## PtCo2NiB4 (space group Pm), -1.5% biaxial strain in the (100) plane
DFT-r2SCAN results
first-shell Ni bond distance (max.): 2.216 Å
lattice strain perpendicular to the (100) planes: 1.633 %

## NiCo2Fe (space group No. 12), uniaxial strain ∥ [010]: +1.5%
DFT-PBE results
first-shell Ni bond distance (max.): 2.533 Å
mean strain normal to the load axis: -0.498 %